Calculated properties

SrLaCuN₂ (space group I4mm) by r²SCAN => density ρ 5.90 g/cm³, E_hull (compound itself excluded from the hull) -12 meV atom⁻¹, cohesion energy 4.79 eV/atom
LiB₂C₅N (space group Pnma) by r²SCAN => average volume per atom 9 Å^3/atom